Simulation summary

* V2RuPt (space group Cmmm): SevenNet-0 (machine-learned potential) bulk modulus K 253 GPa
* MgTiBr6 (space group R-3): r2SCAN meta-GGA bulk modulus K 26 GPa
* CoNi2Si4 (space group R-3m): MACE-MPA-0 (machine-learned potential) bulk modulus K 149 GPa
* K2HgGeSe4 (space group I-42m): DFT (PBEsol) bulk modulus K 23 GPa